First-principles data

Calculations on P63/mmc Zr(10-11) on P42/mnm TiO2(110) with r2SCAN+rVV10 (remark: this method failed a lab check: work of separation) yield a W$_{sep}$ of 3.57 J/m2. With HSE06+SOC, we obtain for the interface of Al$_x$Ga$_{1-x}$P (x = 0.875) with In$_{0.125}$Al$_{0.25}$Ga$_{0.625}$P on a (110) AlP substrate a CBO (In$_{0.125}$Al$_{0.25}$Ga$_{0.625}$P relative to Al$_{0.875}$Ga$_{0.125}$P) of 0.317 eV, a VBO (Al$_{0.875}$Ga$_{0.125}$P relative to In$_{0.125}$Al$_{0.25}$Ga$_{0.625}$P) of -0.448 eV, a theoretical band gap of Al$_{0.875}$Ga$_{0.125}$P of 2.24 eV and a theoretical band gap of In$_{0.125}$Al$_{0.25}$Ga$_{0.625}$P of 2.11 eV. With HSE06+SOC, we obtain for the interface of GaAs with Al$_{0.125}$Ga$_{0.875}$As$_{0.625}$P$_{0.375}$ on a (001) GaAs substrate a CBO (Al$_{0.125}$Ga$_{0.875}$As$_{0.625}$P$_{0.375}$ relative to GaAs) of 0.252 eV, a VBO (GaAs relative to Al$_{0.125}$Ga$_{0.875}$As$_{0.625}$P$_{0.375}$) of 0.178 eV, a theoretical band gap of GaAs of 1.30 eV and a theoretical band gap of Al$_{0.125}$Ga$_{0.875}$As$_{0.625}$P$_{0.375}$ of 1.73 eV. Calculations on cubic Cu$_3$Au(111) deposited on hexagonal Nb$_4$AlC$_3$(0001) with r2SCAN+rVV10 yield a W$_{sep}$ of 3.91 J/m2, a shortest distance across the interface of 2.61 Å and a contact potential difference (CPD) of 0.258 eV.